When a neutral boron vacancy in B2CaPd8Y (P-31m) (calculated in a cell of 36 atoms) is calculated with HSE06 hybrid DFT, the density of states within about 0.4 eV of the Fermi level is 0.263 states/eV per atom.
We ran OFR2 on Au10CaCu2 (P-1) and found that its density of states within about 0.4 eV of the Fermi level is 0.281 states/eV per atom.
When a ruthenium-for-copper substitution in Cu4IrNb (F-43m) (substituted fraction x = 1/16) is calculated with DFT (PBEsol), the density of states within about 0.4 eV of the Fermi level is 0.469 states/eV per atom.
When Mn2PbSc2Si (Imma) is calculated with optB88-vdW, the density of states within about 0.4 eV of the Fermi level is 0.995 states/eV per atom, the spin polarisation near the Fermi level is -11.83 % and the largest spin moment on one atom is 2.733 μB.
When a neutral yttrium vacancy (14-fold site) in In2NiY6 (P-62m) (calculated in a cell of 27 atoms) is calculated with DFT-LDA, the density of states within about 0.4 eV of the Fermi level is 1.264 states/eV per atom.
When Ba2Cu2O3S (Fmmm) is calculated with HSE06 hybrid DFT, the density of states within about 0.4 eV of the Fermi level is 0.221 states/eV per atom, the shear modulus (Hill average) is 41.08 GPa, the Young's modulus (Hill average) is 105.9 GPa, the highest zone-centre vibration of the computed cell is 568.0 cm⁻¹, the Poisson's ratio (Hill average) is 0.289 and the longitudinal speed of sound in a polycrystal is 4.936 km/s.
We ran DFT-LDA on a neutral tin vacancy (site 1 of 4) in Co2La3Sn7 (P2/m) (calculated in a cell of 24 atoms) and found that its density of states within about 0.4 eV of the Fermi level is 0.664 states/eV per atom.
When a neutral Pt vacancy (12-fold site) in Pt5SnP (P4/mmm) (28-atom cell) is calculated with rev-vdW-DF2, the density of states within about 0.4 eV of the Fermi level is 0.344 states/eV per atom.
When an oxygen-for-nitrogen substitution (site 1 of 3) in C2Cr2Hf3N3 (R3m) (substituted fraction x = 1/12) is calculated with DFT (PBEsol), the density of states within about 0.4 eV of the Fermi level is 0.471 states/eV per atom, the spin polarisation near the Fermi level is 37.83 %, the net spin moment of the cell is 14.17 μB and the largest spin moment on one atom is 1.753 μB.
When Ge substituting for Sn in Ca2Pt2Sn (C2/m) (1 in 6) is calculated with HSE12s, the density of states within about 0.4 eV of the Fermi level is 0.348 states/eV per atom.
We ran BEEF-vdW on a neutral silicon vacancy (site 5 of 9) in ordered Sn0.25Si0.75 (P3m1) (calculated in a cell of 48 atoms) and found that its density of states within about 0.4 eV of the Fermi level is 0.131 states/eV per atom.
We ran mBEEF on La4Rh3 (I-43d) and found that its density of states within about 0.4 eV of the Fermi level is 0.558 states/eV per atom.
We ran DFT (PBEsol) on Ge substituting for Al in V2AlC MAX phase (P63/mmc) (1 in 8) and found that its density of states within about 0.4 eV of the Fermi level is 0.542 states/eV per atom.
When a chromium-for-molybdenum substitution (next to 2 Mo, 4 Nb and 2 Ti) in Mo5Nb2Ti (I4/mmm) (20% Cr substitution) is calculated with r2SCAN+SOC, the density of states within about 0.4 eV of the Fermi level is 0.884 states/eV per atom.
We ran optPBE-vdW on Ba3Bi4O12 (Im-3) and found that its density of states within about 0.4 eV of the Fermi level is 0.086 states/eV per atom.
When a cadmium-for-gallium substitution in GaZn2 (I4/mmm) (substituted fraction x = 1/9) is calculated with optPBE-vdW, the density of states within about 0.4 eV of the Fermi level is 0.262 states/eV per atom.